Computed values

At the r2SCAN ΔSCF on r2SCAN+rVV10 geometries level, a surface Ge atom (bonded to 2 Ge, and to 2 O of the adsorbate; 0.6 Å below the adsorbate-free surface's top heavy atom; one of 2 alike) beside reacted O3 (split into O (on Ge) and O2 (on Ge)) on bare Ge(100) in the p(2×2) buckled-dimer reconstruction (θ = 0.78 nm⁻²) (remark: a 3p hole stands in for the 3d one; other products may be lower) shows a Ge 3d5/2 core ionization energy (relative to the vacuum level of the surface with no adsorbate, calibrated using one experimental peak) of 34.60 eV, a Ge 3d5/2 binding energy shift relative to the substrate peak of 0.80 eV, an initial-state component of the Ge 3d5/2 binding energy shift with respect to the substrate line of 0.37 eV and a Ge 3d5/2 core-level shift from the substrate line (final-state part only) of 0.43 eV.